DFT results

## alpha-quartz SiO2 [P3221], (Sn_Si–K_i) defect complex, charge +1, atom: Sn with 4 O at 1.90 to 1.94 Å, part of the defect
HSE06 ΔSCF on r²SCAN geometries results
remark: such values missed their lab check, which had only other elements
core-level Sn 3d binding-energy shift (relative to Sn on Si's site at charge 0): 1.07 eV

## wurtzite AlN [P63mc], Sc on Al's site next to a vacancy of N, charge -2, spin 1/2, about C1 symmetry, nucleus: Sc with 3 N at 2.13 to 2.18 Å, part of the defect and with the most spin
PBEsol on HSE06 geometries results
remark: transition-metal guests' couplings missed their lab check; the orbital term is left out, and may be large
isotropic ⁴⁵Sc hyperfine coupling a: 12.6 MHz
axial ⁴⁵Sc hyperfine coupling b (A∥ = a + 2b): 29.2 MHz

## HfSiO4 [I41/amd], P on Si's site next to Ti on Hf's site, charge -3, spin 1, about C1 symmetry, nucleus: Ti with 7 O at 2.10 to 2.44 Å, part of the defect and with the most spin
PBEsol on HSE06 geometries results
net spin on the atom (in its Voronoi cell): 1.581 electrons

## Si dangling bond back-bonded to two Si and one O near the HfSiO4/Si(001) interface, 0.6 Å into the Si from interface 2, the lower (001) face of Si against HfSiO4, total charge 0, reaction: Si-H + HF → Si-F + H2
HISS results
remark: one path at one site in one model; an end point may not be fully relaxed; the path dips below its start; not checked against measurements
energy of the initial state relative to the neutral passivated site alone and HF in the gas: -0.13 eV